DFT results

(2,4-dimethylpentadienyl)(ethylcyclopentadienyl)ruthenium adsorbed on clean (111) facet of Cu (slab cell with a surface area of 0.88 nm²) was studied in transition-state theory on r2SCAN+rVV10 (remark: crowded by its periodic images), where its Arrhenius Ea for molecular desorption at 250 °C equals 1.10 eV, its log₁₀ of the Arrhenius prefactor for desorption of the intact molecule, in s⁻¹, at 250 °C equals 17.4, its log10 of the rate coefficient for molecular desorption in s⁻¹ at 150 °C equals 4.2, its log10 of the rate coefficient for molecular desorption in s⁻¹ at 250 °C equals 6.8, its log10 of the rate coefficient for molecular desorption in s⁻¹ at 350 °C equals 8.4 and its log10 of the rate coefficient for molecular desorption in s⁻¹ at 450 °C equals 9.6.
Si on Pd's site paired with one Pd vacancy in Pd2Si in P-62m was studied in DFT (r2SCAN) (remark: this method missed its lab check on diffusion in compounds; its lowest form is 2 × Pd vacancy plus Si interstitial; a lower path may exist; may not be converged with the cell's size; the crystal distorts easily, so it may depend on the cell), where its basal-plane diffusion activation energy Q, E_f + Em, stoichiometric composition at 300 °C equals 3.33 eV.
single V atom on S-deficient freestanding monolayer 1H-MoS2, one S atom removed from the top surface was studied in r2SCAN+rVV10 (remark: not checked against measurements), where its Eb(top→bottom) through the sheet, referenced to the landing site equals 3.45 eV and its ΔE‡ for upward passage through the sheet, relative to the landing site on the lower face equals 2.06 eV.
Within DFT (r2SCAN), Pca2₁ Hf0.5Zr0.5O2 with 6.25% Er on cation sites, compensated by vacancies on 1.56% of O sites (σ = 0, Hf15Zr15Er2O63 SQS (one configuration), monodomain, direction 1 = longest axis, direction 3 = +P defined from the fluorite structure) (remark: not checked against measurements) is found to have an elastic modulus C11 of 356 GPa, an elastic modulus C22 of 385 GPa, an elastic modulus C33 of 384 GPa, an elastic modulus C23 of 127 GPa, an elastic modulus C13 of 109 GPa and an elastic modulus C12 of 141 GPa.
Within HSE06 ΔSCF on r2SCAN geometries, Cl on O's site next to a vacancy of O in Cu2O in Pn-3m (charge -1, atom: Cl with 5 Cu at 2.15 to 2.72 Å, part of the defect) (remark: such values missed their lab check, which had only other elements) is found to have a Cl 2p binding energy minus that of chlorine substituting for oxygen in charge state +1 of -4.24 eV.
Within DFT (r2SCAN), silicon (Si) in No. 227 (sheared along [110] on (001), cell otherwise free to relax) (remark: on a k-mesh that may miss the band edges) is found to have a calculated band gap at 17.5% shear strain of 0.00 eV, a calculated band gap at 21% shear strain of 0.00 eV, a calculated band gap at 24.5% shear strain of 0.00 eV, a calculated band gap at 28% shear strain of 0.00 eV, a calculated band gap at 29.8% shear strain of 0.00 eV and a calculated band gap at 31.5% shear strain of 0.00 eV.
gaseous Mo(CNMe)⁺ (sextet, cation of: (methyl isocyanide)molybdenum) was studied in ωB97X-D3(BJ), where its centre-to-ligand Mo–C distance equals 2.160 Å.
An inhibitor layer of benzenethiol (bound by PhSH + OH* → C6H5S* + H2O) on amorphous Al2O3 with 7.2 OH per nm² (1.11 nm² cell) was studied in HSE06-D3(BJ)//r2SCAN+rVV10 (remark: r2SCAN+rVV10 missed its lab check on layers' densities and losses; one patch of a glass that a learned potential made; the full layer is unfavourable at 200 °C and 100 Pa; the slab has a lower form), where its ΔE per molecule added, θ = 1.8 → 2.7 nm⁻² equals 0.01 eV and its ΔE per molecule added, θ = 2.7 → 3.6 nm⁻² equals 0.06 eV.
Within ωB97M-V//ωB97X-D3(BJ), gaseous GaI3 (name: gallium triiodide) is found to have an I-centred 5p character of the orbital holding the additional electron in the structurally relaxed anion of 45 %, a Ga-centred 4s character of the orbital holding the additional electron in the structurally relaxed anion of 30 %, a Ga-centred 4p character of the orbital holding the additional electron in the structurally relaxed anion of 19 %, a weight of the relaxed anion's excess-electron orbital outside the span of the occupied free-atom shells of 6 % and a r_rms of the extra electron's orbital in the relaxed anion of 2.5 Å.
Within RPBE ΔSCF on r2SCAN+rVV10 geometries, an F atom (bonded to Si) of intact adsorbed SiF4 on uncovered (110) face of tungsten (θ = 0.88 nm⁻²) (remark: its lab check passed, but had no case like this; partly dissociated, with a bond stretched by over 18%; at best metastable, as a reacted form is lower) is found to have a F 1s BE (vs. EF, one-point calibration to experiment) of 685.65 eV.
adsorbed atomic silicon on Si-terminated Mo5Si3(110) (lateral cell area: 1.01 nm²) was studied in rev-vdW-DF2, where its WF at 17.9 per nm² equals 4.39 eV and its average Bader charge per adsorbate at a coverage of 17.9 nm⁻² equals 0.00 e.
Within ωB97M-V//ωB97X-D3(BJ), the gas-phase dissociative ionization e⁻ + HfCp2Me2 → HfCp2Me + CH3⁺ + 2 e⁻ (remark: not checked against measurements) is found to have a thermodynamic threshold (T = 0 K) of 12.69 eV.
A Ga atom (with a share of the trapped electrons; neighbours O at 1.85, 1.86 and 1.95 Å; nearest metal In at 2.62 Å; 1.54 Å from the defect) at an O vacancy (charge 0; the missing O was bonded to 2 In and 1 Ga; nearest metals Ga at 1.5 Å, In at 1.8 Å, In at 2.4 Å, Zn at 3.2 Å and Zn at 3.2 Å) in amorphous InGaZnO4 (cooled at 3 K/ps) was studied in r2SCAN ΔSCF (remark: not checked against measurements; a learned potential made the glass), where its Ga 2p chemical shift in binding energy, referenced to the average of all Ga sites in the defect-free film equals -0.35 eV.
Within CCSD(T)//PBE0-D3(BJ), the gas-phase reaction MoOBr2 → MoBr2 + O (remark: not checked against measurements) is found to have a molar reaction enthalpy at 298 K of 650.2 kJ mol⁻¹.
Within r2SCAN-D4//ωB97X-D3(BJ), the encounter complex of WOCl4 and SiH2 preceding the gas-phase insertion that yields WO(SiH2Cl)Cl3 (total electron spin 0) (remark: not checked against measurements) is found to have a H_rel (298 K, separated reactants as zero) of -97.7 kJ mol⁻¹.
Within r2SCAN+rVV10, H2O adsorbed on a full inhibitor layer of aniline (bound by aniline → C6H6N* + ½ H2; 4.5 per nm²) on clean TiN(100) surface (slab cell with a surface area of 1.78 nm²) is found to have a shortest distance from the molecule's O to the surface's Ti of 2.11 Å, a shortest distance from the molecule's H to the surface's N of 1.73 Å, a maximum O-H bond elongation upon adsorption of 4 % and a Bader charge of the adsorbate of -0.02 e.
A C atom (in C6H6N; bonded to N and 2 C) of the adsorbed product of the step OH* + aniline → NHPh* + H2O on hydroxylated monoclinic HfO2 (-111) facet with 2.3 terminal OH and 2.3 μ-OH groups per nm² (θ = 0.76 nm⁻²) was studied in r2SCAN on r2SCAN+rVV10 geometries (remark: the product may have lower forms), where its net Bader charge of the carbon atom in the ground state equals 0.44 e, its Bader charge on C in the core-hole state, including the charge of the hole equals -0.82 e and its core-hole-induced increase in the adsorbate's Bader electron count (overestimates CT) equals 0.19.
An In atom (with a share of the trapped electrons; neighbours O at 2.14, 2.18 and 2.20 Å; nearest metal In at 2.84 Å; 4.04 Å from the defect) at interstitial H (charge -1; as a hydroxyl; nearest metals Zn at 2.5 Å, Zn at 2.6 Å, Zn at 2.6 Å, In at 2.9 Å and In at 2.9 Å) in In-Ga-Zn oxide (amorphous, 5:1:3 metal atomic ratio) was studied in DFT (r2SCAN) (remark: a learned potential made the glass; metals trap two of the electrons, and in HSE06 such forms are almost never as stable as charge +1; includes a lasting rearrangement of the glass), where its ns(defect) − ns(no defect) within the same atom's sphere equals 0.20.
antiparallel bilayer SnS2 sliding from AbC AcB to AbC BaC stacking (under -2% biaxial strain, stacking listed bottom to top, anions in uppercase) was studied in r2SCAN+rVV10 (remark: not checked against measurements), where its interlayer shear strength equals 316 MPa, its second-order 2D elastic constant C11 of a single sheet equals 94.8 N/m and its second-order 2D elastic constant C12 of a single sheet equals 24.9 N/m.
the reaction Ta(NH)Br2* → Ta(NH)Br* + Br* on N-terminated ε-TaN(10-11) was studied in harmonic transition-state theory on rev-vdW-DF2 (remark: this method missed its lab check on barriers; the saddle is mainly another motion than the bond's breaking), where its 200 °C forward rate constant, log10(k/s⁻¹) equals 7.4, its 300 °C forward rate constant, log10(k/s⁻¹) equals 8.2, its 400 °C forward rate constant, log10(k/s⁻¹) equals 8.8 and its log10 of the reverse rate constant in s⁻¹ at 300 °C, per site at unit coverages equals 7.0.
Within RPBE on rescaled r2SCAN geometries, the H–vacancy complex in hafnium (Hf) in No. 194 (H coordinated by 3 Hf) is found to have a binding energy of interstitial hydrogen to the vacancy excluding ZPE (positive for attraction) of 0.43 eV and a zero-point-corrected vacancy binding energy E_bind of interstitial H (ZPE from r2SCAN, positive when binding is favorable) of 0.46 eV.
Within harmonic transition-state theory on optB88-vdW//rev-vdW-DF2, the reaction Mo(C2H5)Cp2Cl* → MoCp2Cl* + C2H5* on Mo(110) (remark: the same calculation in rev-vdW-DF2 missed its lab check on barriers; a lower path, on which other bonds change too, may exist) is found to have a 200 °C forward rate constant, log10(k/s⁻¹) of 4.9, a 300 °C forward rate constant, log10(k/s⁻¹) of 6.3, a 400 °C forward rate constant, log10(k/s⁻¹) of 7.3 and a log10 of the reverse rate constant in s⁻¹ at 300 °C, per site at unit coverages of 1.9.
Within transition-state theory on CCSD(T)//PBE0-D3(BJ), the gas-phase reaction AsH2(OMe) → AsH + MeOH (remark: not checked against measurements; the products need a change of spin) is found to have a base-10 logarithm of the high-pressure limiting rate constant (in s⁻¹) at 200 °C of -9.8, a base-10 logarithm of the high-pressure limiting rate constant (in s⁻¹) at 300 °C of -5.7 and a base-10 logarithm of the high-pressure limiting rate constant (in s⁻¹) at 400 °C of -2.8.
Within hybrid DFT (HSE06), Cu on C's site in C in Fd-3m (charge -2, spin 1/2, about Cs symmetry, nucleus: C with 4 C at 1.53 to 1.55 Å, 3.97 Å from the atom with the most spin) is found to have an isotropic HFCC for ¹³C of 21.1 MHz, a ¹³C anisotropic hyperfine parameter b (A∥ = a + 2b) of 2.46 MHz, a N↑ − N↓ in the atom's Voronoi cell of 0.019 electrons, a s contribution to the site's PAW-sphere spin magnetisation of 0.003 electrons and a l = 1 component of the spin population in the atom's PAW sphere of 0.012 electrons.
A C atom (in C7H20NSi, which has no bond to the surface; bonded to 3 H and Si; one of 3 alike) of reacted SiMe3(NEt2) (turned into C7H20NSi (with H from the slab, with no bond to the surface)) on amorphous SiO2 with 4.1 OH per nm² (coverage 0.69 per nm²) was studied in r2SCAN ΔSCF on r2SCAN+rVV10 geometries (remark: its lab check passed, but had no case like this; one small patch, and a learned potential made the glass; the surface is metastable, as it has a lower form; other products may be lower), where its C 1s BE (vs. E_vac of the adsorbate-free surface, one-point calibration to experiment) equals 290.05 eV.
the formation of Mo(NH2)F* and HF* from Mo(NH2)(HF)F* on the Mo/N-terminated (001) facet of β-phase Mo2N was studied in optB88-vdW//rev-vdW-DF2 (remark: the same calculation in rev-vdW-DF2 missed its lab check), where its activation energy from the adsorbed reactant equals 0.08 eV.
Ge-substituted anatase TiO2 (1 Ge on Ti sites per 8 formula units) (P-42m, stress-free, parent anatase axes with a ≤ b) was studied in DFT (PBEsol) (remark: the same calculation in r2SCAN+rVV10 missed its lab check), where its frequency of the a-polarised soft phonon equals 183 1/cm, its soft-mode frequency along the b axis equals 183 1/cm, its polar soft-mode frequency ωSM along c equals 334 1/cm, its a-axis soft-mode contribution normalized to the a-axis ionic dielectric constant equals 0.10, its fraction of the b-axis ionic permittivity due to the soft mode equals 0.10 and its soft-mode share of the c-axis lattice permittivity equals 0.45.
Within DFT (PBEsol), Al on Ni's site in Ni in Fm-3m (remark: the same calculation in RPBE missed its lab check) is found to have a one third of the trace of the isotropic elastic dipole tensor, Tr(P)/3 (positive if the defect expands the lattice) of 2.7 eV.
Within LAK on r2SCAN geometries, an In atom (bonded to 5 O at 2.08 to 2.21 Å) in amorphous indium gallium oxide with an atomic In:Ga ratio of 1:1 (quenched, defect-free, sample ID 3) (remark: such values missed their lab check, which had only other elements; a learned potential made the glass) is found to have a ¹¹⁵In NMR quadrupolar coupling parameter C_Q of -147 MHz.
Within ωB97M-V/C-PCM//B3LYP-D4 with no outer waters and a literature proton hydration energy, the aqueous equilibrium [Au(H2O)4]³⁺ ⇌ [Au(OH)(H2O)3]²⁺ + H⁺ (remark: the same calculation in ωB97M-V/SMD missed its lab check) is found to have a dissociation constant (pKa, 25 °C) of -31.8.
Within LAK on r2SCAN geometries, an O atom (bonded to 2 In and 1 Ga; 2.79 Å from the defect) at an O vacancy holding two H (charge +2; as one H on metal and a hydroxyl; the missing O was bonded to 4 In; nearest metals In at 2.1 Å, In at 2.3 Å, In at 2.6 Å, In at 2.6 Å and In at 3.3 Å) in In-Ga-Zn oxide (amorphous, 4:2:3 metal atomic ratio) (remark: such values missed their lab check; a learned potential made the glass) is found to have a ¹⁷O C_Q of 4.74 MHz.
Bi on C's site in 4H-SiC in P63mc (on the 2b site with 4 Si neighbours at a mean 1.88 Å) was studied in hybrid DFT (HSE06) (remark: a less sure level; spin-orbit coupling matters here, and is left out; a charge may not be stable; the host's gap may be too narrow; this method missed its lab check), where its double donor level (2+/1+) above Ev equals 0.05 eV and its double donor level (2+/1+) below Ec equals 3.08 eV.